{"compound": "Sc12TiIn3", "space_group": "P4/mmm", "method": "r²SCAN", "plasma frequency ωp [eV]": 1.79, "root-mean-square Fermi velocity [×10⁵ m/s]": 2.12, "ρ·λ [×10⁻¹⁶ Ω m²]": 36.4, "min. plasma freq. [eV]": 1.54, "largest principal plasma frequency [eV]": 1.91, "electrical resistivity times electron mean free path (ρ·λ) for transport along the best axis [×10⁻¹⁶ Ω m²]": 31.2}
{"compound": "IrRuAcGe₂", "space_group": "I4̄m2, #119", "method": "r²SCAN", "cell volume per atom [Å3/atom]": 19.8}
{"compound": "hatchite (PbAgTlAs₂S₅)", "method": "r²SCAN+rVV10", "cell volume per atom [Å3/atom]": 23.8}
{"compound": "In4SnBi", "space_group": "Pmmn", "system": "119Sn Mössbauer spectrum", "method": "r²SCAN", "Sn Mössbauer isomer shift with respect to CaSnO₃ or SnO₂ [mm/s]": 2.63, "quadrupolar splitting for Sn [mm/s]": -0.28, "principal component of the electric field gradient at the tin site [×10²¹ V/m²]": 3.27, "asymmetry parameter of the electric field gradient at Sn": 0.53}